1. Mn3Zn5 [Cmmm]: derived from the RPA on formation and cohesion (on r2SCAN's orbitals) formation energy of a compound per Zn atom by the RPA -0.09 eV
2. MoZn3 [Pm-3m]: derived from the RPA on formation and cohesion (on r2SCAN's orbitals) formation energy of a compound per Zn atom by the RPA -0.08 eV